{"formula": "Zn4MgBa2Si3", "sg": "P-4m2", "xc": "r²SCAN", "formation energy [eV/atom]": -0.30}
{"formula": "skutterudite Co4SrSb12", "xc": "r²SCAN", "formation energy [eV/atom]": -0.22}
{"formula": "C6H10N8O12Sr", "sg": "C2/c", "xc": "r2SCAN+rVV10", "formation energy [eV/atom]": -0.57}
{"formula": "AuCr2S4", "sg": "Fd-3m", "xc": "r²SCAN", "formation energy [eV/atom]": -0.75}
{"formula": "MnAgO3", "sg": "Im-3", "xc": "r2SCAN+U", "formation energy [eV/atom]": -1.13}
{"formula": "AsCl11", "sg": "P-1", "xc": "r2SCAN+rVV10", "formation energy [eV/atom]": -0.37}
{"formula": "Co2GdSiP", "sg": "I4mm", "xc": "r²SCAN", "formation energy [eV/atom]": -0.89}
{"formula": "BaAu8Bi3", "sg": "P3m1", "xc": "r²SCAN", "formation energy [eV/atom]": -0.18}
{"formula": "Fe4TaZr3", "sg": "P4/mmm", "xc": "r²SCAN", "formation energy [eV/atom]": -0.03}
{"formula": "Co2Y6Sb", "sg": "Immm", "xc": "r²SCAN", "formation energy [eV/atom]": -0.33}
{"formula": "LaGeSi", "sg": "I-4m2", "xc": "r²SCAN", "formation energy [eV/atom]": -0.71}
{"formula": "PaNiCsSe3", "sg": "P2_1/m", "xc": "r2SCAN+rVV10", "formation energy [eV/atom]": -1.30}
{"formula": "Pt4NiY2Ge3", "sg": "P-4m2", "xc": "r²SCAN", "formation energy [eV/atom]": -0.88}
{"formula": "Hg2KBr4", "sg": "P1", "xc": "r2SCAN+rVV10", "formation energy [eV/atom]": -0.91}
{"formula": "Ni5HgBr12", "sg": "C2/m", "xc": "r2SCAN+U+rVV10", "formation energy [eV/atom]": -0.63}
{"formula": "Pt2Ca3Si4", "sg": "C2/m", "xc": "r²SCAN", "formation energy [eV/atom]": -0.91}
{"formula": "ZrInAgBr6", "sg": "P-31c", "xc": "r2SCAN+rVV10", "formation energy [eV/atom]": -1.12}
{"formula": "Tl3MnAl2Te6", "sg": "C2/m", "xc": "r2SCAN+rVV10", "formation energy [eV/atom]": -0.43}
{"formula": "SrAg8Zn4", "sg": "I4/mmm", "xc": "r²SCAN", "formation energy [eV/atom]": -0.14}
{"formula": "Cu3Y5", "sg": "P-1", "xc": "r²SCAN", "formation energy [eV/atom]": -0.13}
{"formula": "SnAu3Mg5", "sg": "P6_3/mcm", "xc": "r²SCAN", "formation energy [eV/atom]": -0.41}
{"formula": "InAuZr", "sg": "F-43m", "xc": "r²SCAN", "formation energy [eV/atom]": -0.62}
{"formula": "UCl3F", "sg": "C2/m", "xc": "r2SCAN+rVV10", "formation energy [eV/atom]": -2.64}
{"formula": "BeCaP", "sg": "P6_3/mmc", "xc": "r²SCAN", "formation energy [eV/atom]": -0.86}
{"formula": "PtLa2Ge3", "sg": "Pmm2", "xc": "r²SCAN", "formation energy [eV/atom]": -1.03}
{"formula": "Ga3VZr4", "sg": "I4/mcm", "xc": "r²SCAN", "formation energy [eV/atom]": -0.55}
{"formula": "Bi2MgCaRa", "sg": "Cmc2_1", "xc": "r2SCAN+rVV10", "formation energy [eV/atom]": -0.97}
{"formula": "AgRbSe3", "sg": "C2/c", "xc": "r2SCAN+rVV10", "formation energy [eV/atom]": -0.50}
{"formula": "Y3LaN4", "sg": "P2/c", "xc": "r²SCAN", "formation energy [eV/atom]": -1.81}
{"formula": "C14H8N2O4", "sg": "Pc", "xc": "r2SCAN+rVV10", "formation energy [eV/atom]": -0.14}
{"formula": "Ag2CaP2", "sg": "I4/mmm", "xc": "r²SCAN", "formation energy [eV/atom]": -0.45}
{"formula": "Ge3As2Te6", "sg": "R-3m", "xc": "r2SCAN+rVV10", "formation energy [eV/atom]": -0.01}